Computed values

LiInTeSe [Cc] was studied in r2SCAN+rVV10, where its E_above_hull equals 7 meV/atom, its cohesive energy of the solid equals 3.25 eV atom⁻¹, its crystal density equals 4.68 g/cm3 and its spin-orbit-corrected formation energy per atom equals -0.877 eV atom⁻¹.